Computed values

Calculations on PdAg2O (Cmcm, #63) with DFT (PBEsol) yield a volume of 14 Å³/atom.
Calculations on Cu3CdSn2O6 (P4mm) with r2SCAN+rVV10 yield a density of 6.929 g/cm³, a mean distance to the nearest neighbour of 2.053 Å, a lattice constant a of 3.894 Å, a lattice constant c of 10.06 Å and a mean distance from the Cu site to its 4 nearest neighbours of 1.967 Å.
Calculations on FeCoB2 (Amm2, #38) (under biaxial strain of +2% in the (100) plane) with DFT-LDA yield a net moment of 0.2 μB/atom.
Calculations on FeCoPtNi (Pmmm, #47) with DFT-LDA yield a density of states within about 0.2 eV of the Fermi level of 0.798 states/eV per atom, a mean Fermi velocity of 3.210 10⁵ m/s, a spin polarisation near the Fermi level of -34.87 %, a largest spin moment on one atom of 2.740 μB, a magnetocrystalline anisotropy (positive for an easy axis) of 0.554 meV/atom and a magnetocrystalline anisotropy per volume (positive for an easy axis) of 7.444 MJ/m³.
With DFT (r2SCAN), we obtain for K2AgAuS2 (P-6m2, #187) (P-6m2 ordering, 50% unlike pairs) an energy relative to the P-6m2 order with 0% unlike pairs of 3.495 meV/atom.
Calculations on TiNbRh6In4 (Cmmm, #65) with hybrid DFT (HSE06) yield a volume of 16 Å³/atom.
With DFT-LDA, we obtain for ZrAl3-type Pd3In (I4/mmm, #139) (+1.5% [001] uniaxial strain, lateral dimensions fixed) (remark: doubtful: the average over energy may be far from the value at the Fermi level itself, and can even change the other way) a density of states within about 0.2 eV of the Fermi level of 0.515 states/eV per atom.
With DFT (PBEsol), we obtain for Ni2InCuSn4 (P-3m1, #164) (cell parameters taken from Ni2PdCuSn4) a density of states within about 0.2 eV of the Fermi level of 0.383 states/eV per atom, a shear modulus (Hill average) of 48.67 GPa, a Young's modulus (Hill average) of 130.5 GPa, an elastic constant C11 of 199.1 GPa, an elastic constant C12 of 122.5 GPa and an elastic constant C13 of 99.54 GPa.
Calculations on Zr3RuZn2 (I4/mmm) (I4/mmm order with 56% unlike pairs) with hybrid DFT (HSE06) (remark: doubtful: it includes the strain energy of another functional's geometry) yield an energy of formation of -0.4 eV/atom.
With r2SCAN+D4, we obtain for C3H3IN2O3 (P21/m, #11) (remark: doubtful) a mean electron mass of 6.83 m_e.
With DFT (r2SCAN), we obtain for Hf4C3O (Cmmm) a density of states within about 0.2 eV of the Fermi level of 0.211 states/eV per atom, a shear modulus (Hill average) of 182.1 GPa, a Young's modulus (Hill average) of 438.9 GPa, a Poisson's ratio (Hill average) of 0.205, a longitudinal speed of sound in a polycrystal of 6.145 km/s and a transverse speed of sound in a polycrystal of 3.743 km/s.
Calculations on ZrTiV3Ni (R3m) (on the lattice of ZrTiV3Ir) with hybrid DFT (HSE06) yield a computed band gap of 0.0 eV.
Calculations on CaY2ZrO6 (R3) (+6.75% shear strain between [0001] and [11-20]) with DFT (PBEsol) (remark: doubtful) yield a mean electron mass of 1.63 m_e.
Calculations on Ba2Cu2BiSb (P-4m2, #115) with hybrid DFT (HSE06) yield an energy of formation of -0.6 eV/atom.
With DFT (r2SCAN), we obtain for Au3PS4 (P-43m, #215) an energy of formation of 0.0 eV/atom.
With DFT (r2SCAN), we obtain for Cr3WB4 (Pc) (+2.4% biaxial strain in the (001) plane) a density of states within about 0.4 eV of the Fermi level of 0.570 states/eV per atom, an energy relative to the unstrained cell of 20.37 meV/atom and a mean in-plane stress, positive in tension of 14.81 GPa.
With DFT (r2SCAN), we obtain for In2NBi (P3m1) a density of 7.809 g/cm³, a mean distance to the nearest neighbour of 2.497 Å, a lattice constant a of 3.442 Å, a lattice constant c of 18.76 Å and a mean distance from the Bi site to its first shell of neighbours of 3.458 Å.
Calculations on Rb2TlPO4 (Imm2, #44) (cell parameters taken from K2TlPO4) with G0W0+BSE yield a binding energy of the lowest direct exciton of 0.959 eV, an energy of the lowest bright exciton of 5.088 eV, an onset of strong absorption (10 per μm) of 4.963 eV, a reflectance at 589 nm of 9.442 % and a refractive index at 589 nm of 1.887.
With BEEF-vdW, we obtain for Au7Si2 (P-3m1, #164) a volume of 18 Å³/atom.
With PET-OMat-S (machine-learned potential), we obtain for CoNiAl (P3m1, #156) a bulk modulus of 147 GPa.
Calculations on KReBr6 (R-3, #148) ((0001) plane strained biaxially by -3%, remaining dimensions unchanged) with OFR2 yield a net moment of 0.2 μB/atom.
With hybrid DFT (HSE06), we obtain for Cd3Zn2S3Te2 (I-4m2, #119) a computed band gap of 1.6 eV.
Calculations on Co2Pt2Ni3 (C2/m) (+0.8% uniaxial strain along [010]) with DFT (r2SCAN) yield a density of states within about 0.2 eV of the Fermi level of 0.808 states/eV per atom, a spin polarisation near the Fermi level of -65.30 %, a largest spin moment on one atom of 2.090 μB, an energy relative to the unstrained cell of 0.307 meV/atom and a uniaxial stress, positive in tension of 1.099 GPa.
With DFT (PBEsol), we obtain for Li2YScTe4 (P2/m, #10) a transverse speed of sound in a polycrystal of 2.128 km/s and an elastic Debye temperature of 236.6 K.